Calculated properties

At the GGA-PBEsol level, Co4MgSc in F-43m shows a net spin moment of 0.74 Bohr magnetons per atom.

At the PBEsol+SOC level, GaGdIr3Y in R3m shows a net spin moment of 1.16 Bohr magnetons per atom.

At the GGA-PBEsol level, Ni2O6PbSn in R3 shows a net spin moment of 0.40 Bohr magnetons per atom.

At the LDA level, Co2CuMn2Zr in Imm2 (remark: not the ground state) shows a net spin moment of 0.46 Bohr magnetons per atom.